First-principles data

[harmonic transition-state theory on r2SCAN+rVV10//rev-vdW-DF2] *CH2NH → *CH2N + *H over Ru(10-15) (remark: the same calculation in rev-vdW-DF2 missed its lab check on barriers): log10 of the forward rate constant in s⁻¹ (200 °C) = 3.0, log10 of the forward rate constant in s⁻¹ (300 °C) = 4.9, log10 of the forward rate constant in s⁻¹ (400 °C) = 6.2, log10 of the backward rate constant in s⁻¹ (300 °C, per site at unit coverages) = -0.1, log10 of the reaction probability per collision from the gas (300 °C) = 0.0
[harmonic transition-state theory on RPBE//rev-vdW-DF2] H loss from cyclo[CH2CH2CH2CH2CH2CH]* to the surface, giving cyclo[CH2CH2CH2CH2CHCH]* + H*, on N/Ti-terminated TiN(100): log10 of the forward rate constant in s⁻¹ (200 °C) = 1.2, log10 of the forward rate constant in s⁻¹ (300 °C) = 3.4, log10 of the forward rate constant in s⁻¹ (400 °C) = 4.9, log10 of the backward rate constant in s⁻¹ (300 °C, per site at unit coverages) = 7.6